With r²SCAN, we obtain for orthorhombic MgMoB4 (Cmmm) a magnetization M of 0.00 μB per atom.
With HSE06, we obtain for tetragonal double perovskite Sr2CdWO6 a magnetization M of 0.00 μB per atom.
With r2SCAN+rVV10, we obtain for double perovskite Cs2NaScCl6 (Fm-3m) a magnetization M of 0.00 μB per atom.
Calculations on hexagonal Be2HfN2 (P6_3/mmc) with r²SCAN yield a magnetization M of 0.00 μB per atom.
Calculations on trigonal PtAuInSn (P3m1) with r²SCAN yield a magnetization M of 0.00 μB per atom.
Calculations on 2H-LiNbS2 with r²SCAN yield a magnetization M of 0.00 μB per atom.
With PBE, we obtain for hexagonal RbAuC4 (P6/mmm) a magnetization M of 0.00 μB per atom.
Calculations on tetragonal Ba3I2F4 (I4/mmm) with r²SCAN yield a magnetization M of 0.00 μB per atom.
Calculations on monoclinic Nb2Te4O13 (P2_1/c) with r2SCAN+D4 yield a magnetization M of 0.00 μB per atom.
With r2SCAN+rVV10, we obtain for rhombohedral CsTlF2 (R-3m) a magnetization M of 0.00 μB per atom.
Calculations on tetragonal SnI2Cl6 (I4/m) with rev-vdW-DF2 yield a magnetization M of 0.00 μB per atom.
With r²SCAN, we obtain for orthorhombic LaIrAlSi (Cmcm) a magnetization M of 0.00 μB per atom.